DFT results

Q: What does SG4 give for TaP (tantalum monophosphide) (I4₁md) (-2.4% axial strain along [110] at fixed cross-section)?
A: The strain energy is 14.87 meV per atom and the uniaxial normal stress (compression negative) is -13.15 GPa.

Q: What does SevenNet-0 (machine-learned potential) give for MgLaZnIn₂ (I4mm)?
A: The bulk modulus is 51 GPa.

Q: What does PET-OMat-S (machine-learned potential) give for Sc2Ni2Te (P-6m2)?
A: The average volume per atom is 19.5 Å³/atom.

Task: estimate the r²SCAN+D3(BJ) result for 1T-HfS2 (P-3m1) (+0.5% biaxial strain in the (0001) plane).
Answer: calculated smallest direct gap 2.241 eV

Task: estimate the HSE06 hybrid DFT result for HgCd₄STe₄ (R3m).
Answer: E_f -0.54 eV per atom

Q: What does vdW-DF-cx give for Cu₇Si (Fm-3m)?
A: The average volume per atom is 11.6 Å³/atom.

Q: What does DFT (PBEsol) give for YRh₂NiB (P4/mmm)?
A: The average volume per atom is 13.6 Å³/atom.

Task: estimate the DFT (PBEsol) result for MgZnSeS (P1) (fixed MgCdSeS cell).
Answer: lowest optical-branch frequency at the BZ center (negative for an imaginary mode) 62.56 cm⁻¹